Formula  Space group  System  Method  Computed band gap [eV]
orthorhombic HfO$_5$W  Pmm2, No. 25  ε$_{biax}$ = -1% in the (001) plane  HSE06@PBE  1.06
trigonal C$_7$GeSi$_6$Sn$_2$  P3m1, No. 156  -  optB88-vdW  0.00